[DFT-r2SCAN] Mn2Pt8P (P4/mmm): μ0M = 0.68 T, spin polarization at EF = 4 %
[DFT-r2SCAN] Sc12PdIn3 (P4/mmm): μ0M = 0.18 T, spin polarization at EF = 48 %
[DFT-r2SCAN] MnFe2Rh3 (P4/mmm): μ0M = 1.96 T, spin polarization at EF = -19 %
[r²SCAN+rVV10] Rb3AgMg2Br9 (P-3m1): μ0M = 0.026 T, spin polarization at EF = -58 %
[DFT-r2SCAN] Na2CeYS4 (P2/m): μ0M = 0.061 T
[r²SCAN+rVV10] Hg2UF6 (P-31m): μ0M = 0.076 T, spin polarization at EF = 77 %
[DFT-r2SCAN] LaCuGa (P63/mmc): μ0M = 0.11 T, spin polarization at EF = -17 %
[DFT-r2SCAN] VCr2Mn (I4/mmm): μ0M = 0.029 T, spin polarization at EF = 10 %